{"compound": "(001) ordered Cu3Ta0.5Nb0.5S4 surface", "space_group": "P-4m2", "system": "outermost layer a half layer of Cu, subsurface 4 S", "method": "r²SCAN", "average surface energy [J/m^2]": 0.50, "unoccupied surface-state position below the conduction band edge [eV]": 0.27, "mean direction-averaged surface stress (tensile positive) [N/m]": -0.1}
{"compound": "ordered In0.5Ga0.5N", "space_group": "I-42d", "system": "Sn-for-In substitution", "method": "HSE", "donor level (0/+1) above E_v [eV]": 1.49, "donor level (0/+1) below E_c [eV]": 0.01}
{"compound": "(100) ordered Ge0.75Si0.25 surface", "space_group": "P-4m2", "system": "outermost layer 2 Ge, subsurface GeSi, from the bulk band edges", "method": "HSE", "EA [eV]": 3.98}
{"compound": "PbxSr1−xTe (x = 0.743)", "space_group": "Fm-3m", "system": "random solid solution", "method": "r2SCAN+rVV10", "E_mix [meV/atom]": 12.2, "Ω (regular solution model) [eV per shared site]": 0.127, "density [g cm⁻³]": 7.21, "volume in excess of the Vegard's law prediction [%]": 0.4}
{"compound": "(01-12) Co2 Ir3 surface", "space_group": "R-3m", "system": "outermost layer a half layer of Ir, subsurface Co, Ir and Ir", "method": "r²SCAN", "Ir surface-atom displacement along the outward normal, referenced to the slab center [Å]": -0.15}
{"compound": "double perovskite Ba2TmNbO6", "system": "Tm-on-Ba antisite", "method": "DD-RSH-CAM", "remark": "further charges may be stable; 4f levels left out", "donor level (0/+1) above E_v [eV]": 4.72, "donor level (0/+1) below E_c [eV]": 0.90}
{"compound": "(001) Rh1 Sn2 surface", "space_group": "Cmce", "system": "outermost layer 2 Sn, subsurface Sn", "method": "r²SCAN", "WF [eV]": 4.46}
{"compound": "Bi7Ta3O18", "space_group": "C2/m", "system": "O vacancy, site 8j at 0.19 0.2 0.92", "method": "DD-RSH-CAM", "remark": "further charges may be stable; The perfect crystal gains by a distortion that a defect or a carrier set off in another calculation, so it is probably unstable at 0 K, and these numbers are for the undistorted form", "transition level (0/+2) above E_v [eV]": 3.04, "transition level (0/+2) below E_c [eV]": 1.15}